Calculated properties

HISS gives interstitial H near the interface of monoclinic HfO2(001) on amorphous SiO2 (4.4 Å into the amorphous SiO2 from interface 2, bonded to 1 O at charge +1, bonded to 1 Si at charge -1) (remark: one site in one model; a metastable level in HSE06; the same calculation in HSE06 missed its lab check) a CTL (0/-1) relative to the m-HfO2 VBM of 3.33 eV.